Calculated properties

SCAN gives Au₂In₂SnSb in P4̄m2, tetragonal a N(E) within ~0.2 eV of E_F of 0.368 states/eV per atom.

DFT (PBEsol) predicts that TiGe₂TaO₆ in Fm3̄m, cubic (at 16 GPa) has a N(E) within ~0.2 eV of E_F of 0.397 states/eV per atom.

DFT (PBEsol) gives HfZr₄N₅ in I4/m, tetragonal (-1.5% uniaxial strain along [001], other dimensions held) a N(E) within ~0.2 eV of E_F of 0.309 states/eV per atom, an E_strained − E_unstrained of 5.630 meV atom⁻¹ and an applied uniaxial stress (σ > 0 for tension) of -10.17 GPa.

DFT (PBEsol) predicts that CaCu2Si2 in I4/mmm (at 8 GPa) has a N(E) within ~0.2 eV of E_F of 0.293 states/eV per atom.

DFT (PBE) gives La₂VMoN₄ in P6̄m2, hexagonal (+3% biaxial strain in the (0001) plane) a N(E) within ~0.2 eV of E_F of 0.444 states/eV per atom, an E_strained − E_unstrained of 13.68 meV atom⁻¹ and an avg. in-plane stress (+ = tension) of 5.463 GPa.

TPSS gives Ni₂AgCuAl₂ in Amm2, orthorhombic a N(E) within ~0.2 eV of E_F of 0.376 states/eV per atom.

RPBE gives NiAs₂Se₆ in P3̄1m, trigonal a N(E) within ~0.2 eV of E_F of 0.880 states/eV per atom.

RPBE gives Fe₃Ge in Fm3̄m, cubic (remark: doubtful) a N(E) within ~0.2 eV of E_F of 0.865 states/eV per atom.

vdW-DF-C09 gives YHf2Zr in P-6m2 (at 0.5 GPa) a N(E) within ~0.2 eV of E_F of 0.905 states/eV per atom and an average Fermi velocity of 2.704 10⁵ m/s.

DFT (PBEsol) gives NiCuAl₂ in P4/mmm, tetragonal a N(E) within ~0.2 eV of E_F of 0.223 states/eV per atom and an average Fermi velocity of 9.280 10⁵ m/s.

DFT (PBEsol) predicts that WMoC₂ in Pmm2, orthorhombic has a N(E) within ~0.2 eV of E_F of 0.187 states/eV per atom and an average Fermi velocity of 5.062 10⁵ m/s.

DFT (PBEsol) predicts that VSi in Cmmm, orthorhombic (on the lattice of TiSi) has a N(E) within ~0.2 eV of E_F of 0.987 states/eV per atom.

r2SCAN+rVV10 predicts that Sr₂NbWO₆ in P4/m, tetragonal has a N(E) within ~0.2 eV of E_F of 0.242 states/eV per atom.

DFT (PBEsol) gives a 2D slab of CoNiO₄ (+1% uniaxial strain along a shortest lattice vector) a N(E) within ~0.2 eV of E_F of 0.433 states/eV per atom, a spin polarization near the Fermi level of -92.13 %, a largest atomic spin magnetic moment of 0.725 μB, an E_strained − E_unstrained of 0.977 meV atom⁻¹ and a 2D uniaxial stress σ (positive in tension) of 1.407 N/m.

r2SCAN+D3(BJ) predicts that Pb₅C₄Ge in P3m1, trigonal has a N(E) within ~0.2 eV of E_F of 0.222 states/eV per atom.

DFT (r2SCAN) gives TiSi in R3̄m, rhombohedral (on the lattice of TiAl) a N(E) within ~0.2 eV of E_F of 0.808 states/eV per atom and an average Fermi velocity of 4.212 10⁵ m/s.

DFT (r2SCAN) predicts that BiFeO₃ in R3c, rhombohedral (-1% biaxial strain in the (0001) plane) (remark: not the ground state) has a N(E) within ~0.2 eV of E_F of 0.323 states/eV per atom, a spin polarization near the Fermi level of -34.96 % and a largest atomic spin magnetic moment of 3.652 μB. As measured, unstrained BiFeO3 (perovskite, R3c) has an ordered moment of 3.7 μB (for Fe, neutron diffraction).

PW91 predicts that a 2D slab of NaGaTe₂ (remark: doubtful) has a N(E) within ~0.2 eV of E_F of 0.300 states/eV per atom.

DFT (PBEsol) predicts that V₂AlC MAX phase in P6₃/mmc, hexagonal has a N(E) within ~0.2 eV of E_F of 0.545 states/eV per atom.

DFT (PBEsol) gives WSiC₂ in P6₃mc, hexagonal (-3% biaxial strain in the (0001) plane) a N(E) within ~0.2 eV of E_F of 0.465 states/eV per atom and an avg. in-plane stress (+ = tension) of -16.45 GPa.

DFT (PBE) predicts that RuNi₆Al in P4/mmm, tetragonal (-0.8% uniaxial strain along [110]) has a N(E) within ~0.2 eV of E_F of 1.085 states/eV per atom, a spin polarization near the Fermi level of -19.23 %, a largest atomic spin magnetic moment of 1.289 μB, an E_strained − E_unstrained of 0.338 meV atom⁻¹ and an applied uniaxial stress (σ > 0 for tension) of -1.030 GPa.

DFT (PBE) gives CoAl₇ in P2/m, monoclinic (-1.5% biaxial strain in the (001) plane) a N(E) within ~0.2 eV of E_F of 0.466 states/eV per atom.

DFT (r2SCAN) predicts that hexagonal NbB₂ has a N(E) within ~0.2 eV of E_F of 0.325 states/eV per atom and an average Fermi velocity of 8.587 10⁵ m/s.

DFT (r2SCAN) gives B2 NiZn (-3.6% uniaxial strain along [001]) a N(E) within ~0.2 eV of E_F of 0.467 states/eV per atom, an average Fermi velocity of 5.607 10⁵ m/s and an applied uniaxial stress (σ > 0 for tension) of -0.288 GPa.